Relaxed structures from a DFT study of SiHCl3 adsorbed on bare rutile TiO2(110)

They can include metastable forms and reference structures, such as a clean host or a free molecule. Learned potentials proposed many of the starting structures, and made any amorphous part.

A slab (Cl3H13O78SiTi36), relaxed in r2SCAN+rVV10 with the first 54 atoms held:
131
Lattice="10.9719 0 0 3.3121 10.4601 0 0 0 31" pbc="T T F"
H 0.693 0.504 5
H 3.074 2.247 5
H 5.455 3.991 5
H 7.835 5.734 5
H 10.216 7.477 5
H 12.597 9.221 5
H 6.201 1.511 5.433
O 2.484 1.582 5.391
O 4.865 3.325 5.391
H 8.581 3.255 5.433
H 10.962 4.998 5.433
O 7.245 5.068 5.391
H 2.371 6.741 5.433
O 9.626 6.812 5.391
H 4.751 8.485 5.433
O 12.007 8.555 5.391
H 7.132 10.228 5.433
O 3.415 10.299 5.391
O 6.676 0.872 6.001
O 9.057 2.615 6.001
O 11.438 4.358 6.001
O 2.846 6.102 6.001
O 5.227 7.845 6.001
O 7.608 9.588 6.001
Ti 0 0 7.27
Ti 5.486 0 7.27
O 9.032 0.152 7.27
O 4.321 1.591 7.27
Ti 2.381 1.743 7.27
Ti 7.867 1.743 7.27
O 11.413 1.895 7.27
O 6.701 3.335 7.27
Ti 4.761 3.487 7.27
Ti 10.247 3.487 7.27
O 2.821 3.639 7.27
O 9.082 5.078 7.27
Ti 1.656 5.23 7.27
Ti 7.142 5.23 7.27
O 5.202 5.382 7.27
O 11.463 6.821 7.27
Ti 4.037 6.973 7.27
Ti 9.523 6.973 7.27
O 7.583 7.125 7.27
O 2.871 8.565 7.27
Ti 6.417 8.717 7.27
Ti 11.903 8.717 7.27
O 9.963 8.869 7.27
O 5.252 10.308 7.27
O 6.676 0.872 8.538
O 9.057 2.615 8.538
O 11.438 4.358 8.538
O 2.846 6.102 8.538
O 5.227 7.845 8.538
O 7.608 9.588 8.538
O 2.395 1.729 9.315
O 4.776 3.471 9.305
O 7.163 5.219 9.304
O 9.542 6.961 9.304
O 11.929 8.709 9.305
O 3.337 10.453 9.315
Ti 1.227 0.839 10.498
Ti 3.598 2.575 10.474
Ti 5.985 4.32 10.457
O 4.814 5.924 10.547
Ti 8.369 6.069 10.467
O 7.195 7.666 10.548
Ti 10.756 7.814 10.457
O 9.574 9.41 10.547
Ti 13.14 9.563 10.474
O 8.644 0.694 10.555
O 4.739 1.029 10.564
O 11.023 2.438 10.563
O 7.118 2.773 10.558
O 2.431 4.179 10.555
O 9.5 4.518 10.559
O 11.883 6.262 10.558
O 3.291 8.003 10.564
O 5.672 9.745 10.565
Ti 6.705 0.841 10.684
Ti 9.085 2.587 10.685
Ti 11.466 4.33 10.685
Ti 2.877 6.072 10.684
Ti 5.256 7.815 10.679
Ti 7.638 9.559 10.679
O 4.78 3.487 11.835
O 7.156 5.223 11.842
O 9.538 6.967 11.842
O 11.91 8.708 11.835
O 2.402 1.735 11.861
O 3.327 10.447 11.861
O 6.696 0.853 12.527
O 9.064 2.608 12.528
O 11.452 4.357 12.528
O 2.868 6.085 12.527
O 5.253 7.825 12.526
O 7.629 9.565 12.525
Ti 4.779 3.478 13.627
Ti 7.159 5.217 13.635
Ti 9.541 6.962 13.635
Ti 11.918 8.705 13.627
Ti 2.398 1.737 13.678
Ti 3.325 10.45 13.678
O 9.061 0.094 13.946
O 4.327 1.626 13.926
O 11.451 1.854 13.914
O 2.88 3.602 13.946
O 2.847 8.577 13.926
Ti 7.881 1.735 14.01
O 6.692 3.366 13.961
Ti 10.262 3.478 14.008
O 9.069 5.107 13.964
Ti 1.671 5.222 14.01
O 5.254 5.335 13.966
O 11.447 6.848 13.96
Ti 4.052 6.961 14.009
O 7.63 7.073 13.971
Ti 6.442 8.695 13.991
O 10.004 8.813 13.966
O 5.24 10.336 13.963
Ti 8.817 10.45 14.009
O 6.689 0.862 15.077
O 9.08 2.594 15.074
O 11.461 4.338 15.074
O 2.863 6.094 15.077
O 5.237 7.85 15.073
O 7.611 9.588 15.073
Cl 2.472 1.926 16.571
Cl 14.094 10.433 16.571
H 5.85 9.504 17.004
Si 1.7 0.187 17.345
Cl 1.528 0.421 19.345

A slab (Cl3H13O78SiTi36), relaxed in r2SCAN+rVV10 with the first 54 atoms held:
131
Lattice="10.9719 0 0 3.3121 10.4601 0 0 0 31" pbc="T T F"
H 0.693 0.504 5
H 3.074 2.247 5
H 5.455 3.991 5
H 7.835 5.734 5
H 10.216 7.477 5
H 12.597 9.221 5
H 6.201 1.511 5.433
O 2.484 1.582 5.391
O 4.865 3.325 5.391
H 8.581 3.255 5.433
H 10.962 4.998 5.433
O 7.245 5.068 5.391
H 2.371 6.741 5.433
O 9.626 6.812 5.391
H 4.751 8.485 5.433
O 12.007 8.555 5.391
H 7.132 10.228 5.433
O 3.415 10.299 5.391
O 6.676 0.872 6.001
O 9.057 2.615 6.001
O 11.438 4.358 6.001
O 2.846 6.102 6.001
O 5.227 7.845 6.001
O 7.608 9.588 6.001
Ti 0 0 7.27
Ti 5.486 0 7.27
O 9.032 0.152 7.27
O 4.321 1.591 7.27
Ti 2.381 1.743 7.27
Ti 7.867 1.743 7.27
O 11.413 1.895 7.27
O 6.701 3.335 7.27
Ti 4.761 3.487 7.27
Ti 10.247 3.487 7.27
O 2.821 3.639 7.27
O 9.082 5.078 7.27
Ti 1.656 5.23 7.27
Ti 7.142 5.23 7.27
O 5.202 5.382 7.27
O 11.463 6.821 7.27
Ti 4.037 6.973 7.27
Ti 9.523 6.973 7.27
O 7.583 7.125 7.27
O 2.871 8.565 7.27
Ti 6.417 8.717 7.27
Ti 11.903 8.717 7.27
O 9.963 8.869 7.27
O 5.252 10.308 7.27
O 6.676 0.872 8.538
O 9.057 2.615 8.538
O 11.438 4.358 8.538
O 2.846 6.102 8.538
O 5.227 7.845 8.538
O 7.608 9.588 8.538
O 2.402 1.731 9.305
O 4.782 3.475 9.307
O 7.162 5.217 9.306
O 9.548 6.964 9.307
O 11.925 8.705 9.313
O 3.328 10.443 9.308
Ti 1.225 0.83 10.46
Ti 3.609 2.577 10.465
Ti 5.993 4.321 10.468
Ti 8.377 6.067 10.459
O 7.196 7.666 10.549
Ti 10.76 7.813 10.48
Ti 13.129 9.548 10.485
O 8.643 0.693 10.558
O 4.739 1.03 10.561
O 11.024 2.436 10.55
O 7.12 2.774 10.561
O 2.433 4.178 10.55
O 9.502 4.517 10.56
O 4.815 5.922 10.55
O 11.883 6.259 10.567
O 3.291 8.002 10.569
O 9.575 9.41 10.556
O 5.671 9.746 10.561
Ti 6.707 0.839 10.685
Ti 9.089 2.583 10.685
Ti 11.469 4.325 10.686
Ti 2.878 6.068 10.685
Ti 5.26 7.811 10.685
Ti 7.638 9.556 10.686
O 2.397 1.737 11.841
O 4.777 3.48 11.846
O 7.158 5.223 11.844
O 9.531 6.962 11.84
O 3.334 10.459 11.839
O 11.916 8.707 11.86
O 6.69 0.861 12.529
O 9.075 2.607 12.528
O 11.459 4.336 12.53
O 2.872 6.074 12.529
O 5.257 7.821 12.528
O 7.625 9.572 12.53
Ti 2.4 1.732 13.634
Ti 4.779 3.474 13.64
Ti 7.161 5.219 13.638
Ti 9.539 6.96 13.633
Ti 3.332 10.45 13.639
Ti 11.922 8.704 13.678
O 9.083 0.109 13.929
O 11.442 6.836 13.939
O 2.872 8.591 13.918
O 9.997 8.809 13.948
O 4.312 1.62 13.963
Ti 7.882 1.735 14.007
O 11.467 1.847 13.961
O 6.69 3.362 13.965
Ti 10.266 3.475 14.015
O 2.872 3.587 13.971
O 9.067 5.101 13.962
Ti 1.675 5.217 14.014
O 5.25 5.328 13.973
Ti 4.059 6.956 14.006
O 7.626 7.069 13.971
Ti 6.436 8.705 14.015
O 5.249 10.339 13.952
Ti 8.816 10.448 14.014
O 6.705 0.85 15.076
O 9.082 2.588 15.078
O 11.455 4.348 15.08
O 2.857 6.104 15.076
O 5.231 7.846 15.078
O 7.625 9.577 15.08
H 14.233 10.373 15.993
Cl 11.935 8.696 16.556
Si 13.518 9.854 17.172
Cl 9.503 0.948 18.237
Cl 3.811 8.716 18.244

A slab (Cl3H13O78SiTi36), relaxed in r2SCAN+rVV10 with the first 54 atoms held:
131
Lattice="10.9719 0 0 3.3121 10.4601 0 0 0 31" pbc="T T F"
H 0.693 0.504 5
H 3.074 2.247 5
H 5.455 3.991 5
H 7.835 5.734 5
H 10.216 7.477 5
H 12.597 9.221 5
H 6.201 1.511 5.433
O 2.484 1.582 5.391
O 4.865 3.325 5.391
H 8.581 3.255 5.433
H 10.962 4.998 5.433
O 7.245 5.068 5.391
H 2.371 6.741 5.433
O 9.626 6.812 5.391
H 4.751 8.485 5.433
O 12.007 8.555 5.391
H 7.132 10.228 5.433
O 3.415 10.299 5.391
O 6.676 0.872 6.001
O 9.057 2.615 6.001
O 11.438 4.358 6.001
O 2.846 6.102 6.001
O 5.227 7.845 6.001
O 7.608 9.588 6.001
Ti 0 0 7.27
Ti 5.486 0 7.27
O 9.032 0.152 7.27
O 4.321 1.591 7.27
Ti 2.381 1.743 7.27
Ti 7.867 1.743 7.27
O 11.413 1.895 7.27
O 6.701 3.335 7.27
Ti 4.761 3.487 7.27
Ti 10.247 3.487 7.27
O 2.821 3.639 7.27
O 9.082 5.078 7.27
Ti 1.656 5.23 7.27
Ti 7.142 5.23 7.27
O 5.202 5.382 7.27
O 11.463 6.821 7.27
Ti 4.037 6.973 7.27
Ti 9.523 6.973 7.27
O 7.583 7.125 7.27
O 2.871 8.565 7.27
Ti 6.417 8.717 7.27
Ti 11.903 8.717 7.27
O 9.963 8.869 7.27
O 5.252 10.308 7.27
O 6.676 0.872 8.538
O 9.057 2.615 8.538
O 11.438 4.358 8.538
O 2.846 6.102 8.538
O 5.227 7.845 8.538
O 7.608 9.588 8.538
O 2.406 1.726 9.314
O 4.769 3.46 9.296
O 7.171 5.22 9.295
O 9.542 6.963 9.311
O 11.92 8.698 9.294
O 3.351 10.456 9.296
Ti 5.953 4.307 10.403
Ti 13.159 9.584 10.404
O 8.648 0.704 10.527
O 11.011 2.444 10.54
O 2.432 4.196 10.54
O 4.802 5.923 10.525
Ti 8.359 6.082 10.487
Ti 10.74 7.826 10.485
O 3.293 7.994 10.55
O 9.577 9.412 10.549
Ti 1.282 0.89 10.576
O 4.757 1.019 10.577
Ti 3.543 2.543 10.576
Ti 9.083 2.58 10.582
O 7.129 2.768 10.551
O 9.501 4.514 10.557
Ti 2.881 6.072 10.57
O 11.886 6.26 10.556
O 7.191 7.665 10.55
O 5.676 9.727 10.578
Ti 6.696 0.85 10.679
Ti 11.455 4.343 10.677
Ti 5.25 7.827 10.684
Ti 7.632 9.562 10.681
O 2.397 1.735 11.845
O 4.793 3.492 11.827
O 7.136 5.228 11.825
O 11.921 8.731 11.824
O 3.312 10.443 11.829
O 9.537 6.968 11.859
O 6.721 0.848 12.534
O 9.085 2.591 12.51
O 11.462 4.335 12.525
O 2.876 6.08 12.507
O 5.244 7.802 12.538
O 7.641 9.551 12.535
Ti 4.779 3.458 13.615
Ti 7.145 5.223 13.61
Ti 11.923 8.719 13.608
Ti 3.343 10.447 13.617
Ti 9.567 6.926 13.688
Ti 10.169 3.383 13.842
Ti 1.793 5.275 13.815
O 4.34 1.618 13.913
O 11.438 1.856 13.914
O 6.691 3.353 13.937
O 2.864 3.611 13.904
O 9.071 5.062 13.864
O 11.493 6.834 13.86
O 2.868 8.589 13.941
O 5.231 10.308 13.919
O 9.083 0.103 13.959
Ti 7.845 1.7 14.008
O 5.244 5.325 13.961
Ti 4.091 6.986 14.015
O 7.636 7.057 13.963
Ti 6.456 8.698 14.006
O 10.024 8.805 13.962
Ti 8.814 10.423 14.003
Ti 2.404 1.724 14.122
O 9.082 2.617 15.035
O 2.838 6.08 15.034
O 6.687 0.847 15.084
O 5.255 7.834 15.088
O 7.627 9.572 15.077
O 11.409 4.414 15.156
Cl 2.395 1.77 16.349
Cl 9.804 6.598 16.499
Si 11.146 4.978 16.649
H 12.359 5.511 17.268
Cl 10.268 3.623 17.861
